Calculated properties

lead molybdenum fluoride (PbMoF6) (space group No. 2) by derived from the RPA on formation and cohesion (on r2SCAN's orbitals) -> formation energy per fluorine atom in the random phase approximation -3.26 eV
lithium lead fluoride (Li2PbF6) (space group No. 162) by derived from the RPA on formation and cohesion (on r2SCAN's orbitals) -> formation energy per fluorine atom in the random phase approximation -3.79 eV